Calculated properties

Compound; Space group; System; Functional; Remark; Average volume per atom [Å3/atom]
B1 Ga1 P2; R3m; -1.6% biaxial strain parallel to (0001); PBE; -; 15.7
Pb1 Si1 Ti2; P-6m2; -; PBEsol; -; 19.2
ruthenium iridium niobium oxide (RuIr₂NbO₈); Cmm2; +1% biaxial strain parallel to (001); SevenNet-l3i5 (machine-learned potential); -; 11.4
Co-Cu-Al compound CoCu₂Al₃; Fmm2; 5 GPa; PBEsol; -; 12.8
sodium zinc germanide (NaZn₂Ge₂); I4/mmm; -; MACE-MPA-0 (machine-learned potential); -; 19.9
potassium scandium titanium oxide (KScTi₂O₆); Amm2; -; PBE; -; 12.3
N8 Si1 Zr5; R-3m; 10 GPa; PBEsol; -; 12.0
scandium gallium aluminum nitride (Sc₂GaAlN₄); P4/mmm; -; r2SCAN+SOC; -; 10.3
calcium tin fluoride (CaSnF₆); R-3; -; PET-OMat-S (machine-learned potential); -; 18.4
Co-Cu compound Co₃Cu; P-3m1; +0.75% biaxial strain parallel to (11-20); PBEsol; -; 10.7
cobalt indium gallium oxide (Co₃InGaO₆); Cm; -; PBE+U; -; 12.2
C1 Ge1 Si14; P3m1; +1.6% uniaxial strain parallel to [11-20]; GFN1-xTB (tight binding); doubtful: the cells may differ in a second way, such as a distortion that only some of them made, so their differences needn't come from the stated change; 20.8
Mn-Co-Sn compound MnCoSn₄; I422; +2.25% biaxial strain parallel to (110); PBE; doubtful; 20.1
Sn3Ge3As8; R-3m; at 2 GPa; r2SCAN+D3(BJ)-ATM; -; 23.5
Ba2TaSnO6; P4/mmm; -; PBEsol; -; 14.5
Ti-Nb-Cu compound Ti₃Nb₂Cu₅; P3m1; 10 GPa; MACE-MPA-0 (machine-learned potential); -; 14.0